- monoclinic ZrO2 (P2_1/c, no. 14), La_Zr-Cl_O associate, ground-state structure at each charge state q: r²SCAN (remark: not checked against measurements) minimum principal component of the elastic dipole tensor, charge state +2, Fermi level at the valence band maximum (positive for expansion) 16.1 eV, intermediate principal double-force moment of the defect (elastic dipole, positive = expansive), charge +2, Fermi level at the top of the valence band 28.2 eV, largest principal elastic dipole component, q = +2, Fermi level referenced to and set at the VBM (positive sign for lattice dilation) 30.9 eV
- 3C-SiC (F-43m, no. 216), point defect Zr_i, at the global minimum of its migration energy profile: GGA-PBEsol (remark: a rival form or path lies close; not checked against measurements) minimum principal component of the elastic dipole tensor, charge state +2, Fermi level at the valence band maximum (positive for expansion) 19.7 eV, intermediate principal double-force moment of the defect (elastic dipole, positive = expansive), charge +2, Fermi level at the top of the valence band 25.0 eV, largest principal elastic dipole component, q = +2, Fermi level referenced to and set at the VBM (positive sign for lattice dilation) 32.2 eV
- GaN, Fe_Ga-As_N associate, ground-state structure at each charge state q: r²SCAN (remark: not checked against measurements) P_min (q = 0), lowest principal value of the elastic dipole tensor Pij (P > 0 for expansion) 19.6 eV, middle principal value of the elastic dipole tensor Pij at q = 0 (positive = expands the crystal) 21.8 eV, largest principal value of the elastic dipole tensor in charge state 0 (positive for lattice expansion) 21.8 eV
- Si, Ni_i-In_Si associate, ground-state structure at each charge state q: r²SCAN minimum principal component of the elastic dipole tensor, charge state +1, Fermi level at the valence band maximum (positive for expansion) -0.3 eV, intermediate principal double-force moment of the defect (elastic dipole, positive = expansive), charge +1, Fermi level at the top of the valence band 13.8 eV, largest principal elastic dipole component, q = +1, Fermi level referenced to and set at the VBM (positive sign for lattice dilation) 17.6 eV
- baddeleyite-type HfO2, Sn_Hf-N_O associate, ground-state structure at each charge state q: HSE (remark: the supercell may bias an open shell's anisotropy; not checked against measurements) minimum principal component of the elastic dipole tensor, charge state +2, Fermi level at the valence band maximum (positive for expansion) -1.1 eV, intermediate principal double-force moment of the defect (elastic dipole, positive = expansive), charge +2, Fermi level at the top of the valence band 4.3 eV, largest principal elastic dipole component, q = +2, Fermi level referenced to and set at the VBM (positive sign for lattice dilation) 10.4 eV
- hexagonal GeO2, point defect Ti_Ge, ground-state structure at each charge state q: HSE (remark: not checked against measurements) P_min (q = 0), lowest principal value of the elastic dipole tensor Pij (P > 0 for expansion) 1.4 eV, middle principal value of the elastic dipole tensor Pij at q = 0 (positive = expands the crystal) 2.4 eV, largest principal value of the elastic dipole tensor in charge state 0 (positive for lattice expansion) 4.1 eV
- corundum (Al2O3), La_Al-Ga_Al associate, ground-state structure at each charge state q: HSE (remark: the supercell may bias an open shell's anisotropy; not checked against measurements) minimum principal component of the elastic dipole tensor, charge state +1, Fermi level at the valence band maximum (positive for expansion) 31.3 eV, intermediate principal double-force moment of the defect (elastic dipole, positive = expansive), charge +1, Fermi level at the top of the valence band 33.1 eV, largest principal elastic dipole component, q = +1, Fermi level referenced to and set at the VBM (positive sign for lattice dilation) 39.3 eV
- AlN, Y_Al-Be_Al associate, ground-state structure at each charge state q: r²SCAN (remark: not checked against measurements) P_min (q = 0), lowest principal value of the elastic dipole tensor Pij (P > 0 for expansion) 6.3 eV, middle principal value of the elastic dipole tensor Pij at q = 0 (positive = expands the crystal) 8.6 eV, largest principal value of the elastic dipole tensor in charge state 0 (positive for lattice expansion) 13.2 eV